Calculated properties

Calculations on Y$_{2}$Sc$_{4}$InGaC$_{2}$ (space group I4/mmm, No. 139) with optB86b-vdW yield an atomic volume of 19.7 Å3/atom. With PET-OMat-S+D3(BJ) (machine-learned potential), we obtain for a zinc substitutional on gold (site 1 of 3) in ScAu$_{3}$O$_{6}$ (space group P-1, No. 2) (site fraction 1/9) a substitution energy of -1.54 eV. With HSE, we obtain for Cu substituting for Zn in V2Ir3Zn (space group P4/mmm) (1 in 4) an electronic DOS in a window of about ±0.4 eV centered on the Fermi energy of 0.615 states/eV per atom. With HISS, we obtain for Se substituting for P (9-fold site) in CaRu6P4 (space group P-6m2) (1 in 12) an electronic DOS in a window of about ±0.4 eV centered on the Fermi energy of 0.307 states/eV per atom. With GGA-PBEsol, we obtain for the neutral lanthanum self-interstitial in LaInF$_{6}$ (space group Fm-3m, No. 225) (32-atom supercell) (remark: doubtful: the moment doesn't fit the electron count, so bands are partly filled on this k-mesh) a total spin moment per cell of 0.556 Bohr magnetons and a maximum local spin moment of 0.033 Bohr magnetons. With HISS, we obtain for YScPd2 (space group Fm-3m) an electronic DOS in a window of about ±0.4 eV centered on the Fermi energy of 0.488 states/eV per atom. With MACE-MPA-0 (machine-learned potential), we obtain for the neutral indium self-interstitial in InAlI$_{4}$ (space group P2$_{1}$/m, No. 11) (24-atom supercell, elemental reference states) (remark: doubtful: it includes the strain energy of another functional's geometry) an E$_{form}$ of 0.75 eV. Calculations on a (100)-oriented Sr$_{2}$CuGe$_{2}$O$_{7}$ surface (space group P-42$_{1}$m, No. 113) (12.4 Å thick film) with r2SCAN+D3(BJ) yield a magnetization M of 0.08 Bohr magnetons per atom. With BLYP, we obtain for MnNi (space group Pmma, No. 51) a magnetization M of 0.26 Bohr magnetons per atom. With MACE-MPA-0 (machine-learned potential), we obtain for Ta$_{2}$MoGe$_{2}$Si$_{4}$ (space group C2, No. 5) (remark: without LO-TO splitting) a maximum zone-center phonon frequency (no LO-TO splitting) of 351 cm⁻¹. With r²SCAN, we obtain for a (11-20)-oriented Zr$_{4}$InC$_{2}$S surface (space group P-6m2, No. 187) (8.4 Å thick film) an avg. NN distance r$_{NN}$ of 2.375 Å, a distance between the top and bottom atomic planes of the slab of 7.274 Å and a minimum distance between any two atoms of 2.172 Å. Calculations on HfPd$_{2}$Au$_{6}$ (space group C2/m, No. 12) with MACE-MPA-0 (machine-learned potential) yield a lowest optical-branch frequency at the BZ center (negative for an imaginary mode) of 62.40 cm⁻¹. Calculations on BiI2Br (space group P1) with LDA yield a reciprocal of the direction-averaged inverse hole effective mass of 0.936 m₀, a Hill shear modulus of 7.49 GPa, an E$_{Hill}$ of 19.48 GPa, a highest Γ-point phonon frequency of the simulation cell of 158.0 cm⁻¹ and a Poisson's ratio from the Hill-averaged bulk and shear moduli of 0.300. Calculations on Pb5MgSe3S3 (space group P4/mmm) with GGA-PBEsol (remark: doubtful: the gap is so narrow that the bands may be inverted) yield an electron effective mass of 0.21 m₀. Calculations on ScTa2Ru (space group Immm) with LDA (remark: doubtful: it includes the strain energy of another functional's geometry) yield a heat of formation of -0.23 eV atom⁻¹. Calculations on a (110)-oriented Rb$_{3}$CrH$_{6}$ surface (space group Fm-3m, No. 225) (12.3 Å thick film) with HSE yield a surface energy per unit area of 0.31 J/m^2.